Task: estimate the r2SCAN+rVV10 on rescaled PBEsol geometries result for the Ru impurity on the (110) surface of W in Im-3m, cubic (Ru adsorbed on the terrace of unreconstructed stepped (5 4 -1), with 11.6 Å terraces and step edges parallel to [1-11], one adatom every 8.2 Å along the step direction).
Answer: magnetic moment of Ru 0.0 μB

Task: estimate the RPBE on rescaled PBEsol geometries result for the Ru impurity on the (111) surface of Ir in Fm-3m, cubic (unreconstructed stepped (332) surface, 12.5 Å wide terraces, close-packed B steps with triangular microfacets, one first-layer Ir at the step bottom replaced by Ru every 8.1 Å along the step).
Answer: magnetic moment of Ru 0.0 μB

Task: estimate the DFT (r2SCAN) result for Ru on a lattice site in Co in Fm-3m, cubic (supercell, N_sites = 108).
Answer: magnetic moment of Ru 1.26 μB